First-principles data

| Compound | Symmetry | Case | experiment | Functional | Remark | Result |
|---|---|---|---|---|---|---|
| Au2AgCoIn2 intermetallic | C2 | - | - | r2SCAN | not the ground state; doubtful | atomic volume 18.7 Å3/atom |
| NbMoN | P4/nmm | +2% biaxial strain in the (001) plane | - | vdW-DF3-opt2 | - | near-Fermi-level density of states (DOS, window half-width ≈ 0.2 eV) 0.350 states/eV per atom; strain energy 18.91 meV per atom; average in-plane stress (σ$_{xx}$ + σ$_{yy}$)/2 (tensile > 0) 11.74 GPa |
| BaO | P63/mmc | - | BaO (NaCl type, Fm-3m): smallest direct gap = 3.98 eV (single crystal, 2 K, direct gap at X point) | HISS | - | calculated direct band gap 4.094 eV |
| trigonal HfNb$_3$Ru$_2$N$_6$ (hafnium niobium ruthenium nitride) | #156 | - | - | PET-OMAD-S (machine-learned potential) | - | atomic volume 10.6 Å3/atom |